## ordered Ta0.5Nb0.5P (No. 8), (010) face, 6.6 Å film
PET-OMat-S (machine-learned potential) results
E_surf: 2.57 J/m2

## Co1 Ni2 Si6 (No. 71), (100) face, 3.8 Å film
PET-OMat-S (machine-learned potential) results
E_surf: 1.38 J/m2